DFT results

Formula & Symmetry & Case & Theory & Remark & Result \\
\hline
β-Si₃N₄ & - & Ptᵢ center, charge -2, atom: Si with 4 N at 1.77 to 1.85 Å and 1 Pt at 2.47 Å, 2.5 Å from the defect & r²SCAN & - & Bader charge of Si (ground state) 2.97 e; change in the Bader charge of Si (from the perfect crystal) -0.11 e \\
polar orthorhombic (Pca21) Hf0.5Zr0.5O2 with Al on 3.12% of the cation sites, Y on 3.12% of the cation sites and compensating vacancies on 1.56% of the O sites & - & stress-free, one quasi-random Hf15Zr15AlYO63 cell, uniform polarization reversal through the tetragonal structure & DFT-LDA & not checked against measurements & switching barrier 35.8 meV per formula unit; energy of the reversed state relative to the start, with the dopants left in place 8.7 meV per formula unit; spontaneous polarization (half the charge switched along c) 50.3 μC/cm² \\
grain-boundary Mn in fcc Cu (Σ7 twist, (111) plane) & - & Γ = 1/1.16 atoms/nm² & GGA-PBEsol & only its sign in r2SCAN was checked against measurements & Rice-Wang change in the work of separation per solute atom (negative if embrittling) (solute at its most stable site on either fracture surface) 0.08 eV \\
non-crystalline Si₄O₅N₂ & - & reaction Si-O + NH3 → Si-NH2 + H-O of one molecule with one Si-O bond, one bond chosen as representative, 1.62 Å long, coordination 3 O + 1 N at the attacked Si and 2 Si at the leaving O, angle at that O 124° & r2SCAN+rVV10 & this method missed its lab check on reaction energies; a learned potential made the glass; other bonds change too; the attacked bond doesn't fully break & free energy of reaction (each gas at 1 bar, 25 °C) 2.02 eV; free energy of reaction (each gas at 1 bar, 400 °C) 2.68 eV; free energy of reaction (each gas at 1 bar, 900 °C) 3.53 eV \\
In on Si's site with added H near the interface of SiO2 on Si(001) & - & 3.6 Å into the Si from interface 1 & HISS & one site in one model; shallow levels aren't counted & stable charge across the gap of Si 0.00 e \\
CH₃CO* → CH₂CO* + H* on Ni(111) & - & - & r2SCAN+rVV10//rev-vdW-DF2 & the same calculation in rev-vdW-DF2 missed its lab check & activation barrier from the adsorbed reactant 0.76 eV \\
SiHOCH(CH₂N(CH₃)₂)(CH₃)* + H* formation from SiH₂OCH(CH₂N(CH₃)₂)(CH₃)* on (111)-oriented, Ni/Si-terminated NiSi & - & - & RPBE//rev-vdW-DF2 & not checked against measurements; the surface itself rearranges & reaction energy (each species adsorbed separately) -0.42 eV \\
amorphous InGaZnO₄ (a-InGaZnO₄) & - & O atom (bonded to 2 In and 1 Zn; 2.64 Å from the defect) at an O vacancy holding two H (charge 0; as two H on metals; the missing O was bonded to 1 Ga and 3 Zn; nearest metals Zn at 1.7 Å, Zn at 1.9 Å, Zn at 2.5 Å, Ga at 3.1 Å and In at 3.4 Å) & HSE06 on r2SCAN geometries & such values missed their lab check; a learned potential made the glass & quadrupole coupling C_Q of ¹⁷O 5.20 MHz \\
Y₃Os & Pnma, #62 & r²SCAN geometry, c < a < b setting & r²SCAN & - & mean Fermi velocity 2.56 ×10⁵ m/s \\
elementary step CH₃CH(C)OH* + * → CH₃CHC* + OH* on Co(0001) & - & - & r2SCAN+rVV10//rev-vdW-DF2 & the same calculation in rev-vdW-DF2 missed its lab check & activation barrier from the adsorbed reactant 0.56 eV \\
SiH₃Cl on bare C54-phase TiSi₂(001) & - & adsorbed without dissociation, 0.64/nm² & r2SCAN+rVV10 & the thin slab distorts; the surface is metastable, as it has a lower form; at best metastable, as a reacted form is lower in r2SCAN+rVV10 & net Bader charge on the adsorbate -0.77 e; work function change on adsorption 0.57 eV \\
Langmuir–Hinshelwood reaction O* + H₂O* → 2 OH* on Ru(0001) & - & - & r2SCAN+rVV10//rev-vdW-DF2 & not checked against measurements & reaction energy (each species adsorbed separately) 0.18 eV \\
amorphous Ta₂O₅ surface with an OH density of 4.7 nm⁻² & - & reaction [C2H3O2]H* + HfCl4 → [C2H3O2]HfCl3* + HCl at a full inhibitor layer of acetic acid (bound by AcOH + OH* → C2H3O2* + H2O; 3.9 per nm²), 1.27 nm² periodic slab model & ωB97M-V//r2SCAN+rVV10 & not checked against measurements; an unconfirmed saddle; one patch of a glass that a learned potential made; the slab has a lower form & transition-state energy (relative to the separated reactants) -0.43 eV; activation barrier (from the adsorbed state) 1.46 eV \\
amorphous In-Ga oxide (In:Ga = 1:2) & - & Ga atom (neighbours O at 1.84, 1.94, 1.95 and 1.97 Å; nearest metal Ga at 2.68 Å; 1.86 Å from the defect) at an O vacancy (charge +1; the missing O was bonded to 3 Ga; nearest metals Ga at 1.6 Å, Ga at 1.9 Å, Ga at 2.2 Å, In at 3.2 Å and Ga at 3.7 Å) & HSE06 on r2SCAN geometries & a learned potential made the glass; this form is never the stable one in HSE06 & net s spin on the atom (in its PAW sphere) 0.038 electrons; net p spin on the atom (in its PAW sphere) 0.050 electrons; net d spin on the atom (in its PAW sphere) 0.017 electrons \\
an isolated pair of neutral Ga and Tc atoms & - & lowest electronic state found, positive if the Tc end is positive & scalar-relativistic r2SCAN & - & dipole moment (2.2 Å apart) 0.59 D \\
2H-WSe₂:Ta (P63/mmc, [Ta] = 6.7×10²⁰ cm⁻³, 4.17% of W sites) & - & bulk layered material, ordered neutral dopants, lattice constants fixed at pristine r2SCAN+rVV10 values, SOC neglected & r2SCAN on r2SCAN+rVV10 geometries & not checked against measurements & energy of the conduction valley at 0.25 of the way from K to H relative to the band edge (undoped host) 0.255 eV; change on doping in the energy of the conduction valley at 0.25 of the way from K to H relative to the band edge 0.019 eV; depth of the valence valley at K below the valence band edge (undoped host) 0.225 eV; change on doping in the depth of the valence valley at K below the valence band edge -0.049 eV \\
Nb & Im3̄m, #229 & freestanding 0.94 nm thick membrane with (110) surface orientation, made, 4-atomic-layer-thick film & PBEsol on rescaled r2SCAN geometries & this method missed its lab check on elements' work functions & work function 4.61 eV \\
CH₃* → CH₂* + H* on CH₃-precovered Ir(111) (7.8 CH₃/nm²) & - & periodic surface cell of 1.03 square nanometres & r2SCAN+rVV10//rev-vdW-DF2 & the same calculation in rev-vdW-DF2 missed its lab check on clean surfaces' barriers; the layer rearranges into a higher form than its reference, and a lower one may exist; an adsorbed state may be short-lived & reverse activation barrier from the separately adsorbed products 0.34 eV \\
gaseous CaBr2 & - & name: calcium dibromide & ωB97X-D3(BJ) & - & harmonic wavenumber (mode 1 of 4 in ascending order) 34 cm-1; harmonic wavenumber (mode 2 of 4 in ascending order) 37 cm-1; harmonic wavenumber (mode 3 of 4 in ascending order) 183 cm-1; harmonic wavenumber (mode 4 of 4 in ascending order) 377 cm-1 \\
atomic Br overlayer on the Hf-N co-terminated (100) face of HfN & - & periodic surface cell of 1.03 square nanometres & RPBE//rev-vdW-DF2 & not checked against measurements; the surface itself rearranges; at best metastable in rev-vdW-DF2; a forced packing, past saturation; the program warned about an electronic state & mean formation energy per adsorbate (10.7 per nm², against Br2(g)) -1.27 eV \\
gas-phase oxidative addition of H₂O to IrCl(CO)₂ to form IrH(OH)Cl(CO)₂ & - & - & CCSD(T)//ωB97X-D3(BJ) & the same calculation in ωB97M-V missed its lab check on activation energies; its basis overbinds saddles with such heavy atoms, so the barrier is probably too low & activation enthalpy at 298 K (from separated reactants, singlet path) 35.4 kJ/mol \\
amorphous oxide of In and Ga in the atomic ratio 1:5 & - & O atom (bonded to 2 In and 2 Ga; 2.88 Å from the defect) at an O vacancy holding one H (charge -1; as H on metal; the missing O was bonded to 1 In and 2 Ga; nearest metals Ga at 1.9 Å, In at 2.0 Å, Ga at 2.4 Å, Ga at 3.4 Å and Ga at 3.6 Å) & HSE06 on r2SCAN geometries & such values missed their lab check; a learned potential made the glass; metals trap two of the electrons, and in HSE06 such forms are almost never as stable as charge +1 & quadrupole coupling C_Q of ¹⁷O -2.66 MHz \\
vapor-phase elimination of atomic Cl from YCl₃ to give YCl₂ & - & - & CCSD(T)//ωB97X-D3(BJ) & not checked against measurements & bond dissociation energy at 0 K 5.30 eV \\
alpha-GeSe & Pnma & N on Se's site & DD-RSH-CAM & not converged with the cell's size; a charge may not be stable; this method missed its lab check on levels & emission width at 300 K (electron capture at charge 0) 0.33 eV \\